Simulation summary

At the HSE06 hybrid DFT level, Hf at the vanadium position in V3W5 (Im-3m) (1 in 12) shows a D(E) averaged from about 0.4 eV below to about 0.4 eV above EF of 0.552 states/eV per atom.
According to HISS, Nb at the Hf position (next to 4 Se and 2 Te) in Hf3ZrSe5Te3 (P1) (1 in 6) (remark: doubtful) has a total spin magnetic moment of the cell of 1 Bohr magnetons and a maximum atom-resolved spin moment of 0.928 Bohr magnetons.
At the BLYP level, Sc3Mn2IrSnGe2 (Amm2) (remark: doubtful: it includes the strain energy of another functional's geometry) shows an enthalpy of formation of -0.51 eV/atom.
At the rVV10 level, a sheet of WO2Cl2 (tungsten dichloride dioxide) (Cc) (1 layer) shows a cleavage energy Ecl of 0.22 J/m².